orthorhombic Sc2S3 (space group #70), Li_Sc center (site 1 of 2), site fraction 1/16 by r2SCAN => a-axis lattice constant 7.393 Å, b 10.39 Å, cell parameter along the c axis 22.15 Å, mean distance between the dopant and its 6 nearest neighbours 2.615 Å, per-atom volume change ΔV/V_0 -0.404 %